Simulation summary

* Pb8O5(PO4)2 [C2/m]: r²SCAN+rVV10 electron effective mass m* 0.37 mₑ
* U2O3Br4 [C2/m]: r²SCAN+rVV10 electron effective mass m* 8.50 mₑ
* K3LiZr3S8 [R-3m]: r2SCAN electron effective mass m* 0.88 mₑ
* Cs4Au2BiAs [Amm2]: r²SCAN+rVV10 electron effective mass m* 0.48 mₑ